Simulation summary

We ran r²SCAN on a dilute solid solution of osmium in Mn₃Co₈Si₅ (manganese cobalt silicide) (space group Pm3̄m) and found that its Co-site substitutional solution enthalpy of Os is 0.11 eV, its enthalpy of solution of Os substituting for Co at the solubility limit is 0.48 eV and its misfit volume of substitutional osmium on the cobalt sublattice is 5.5 Å³.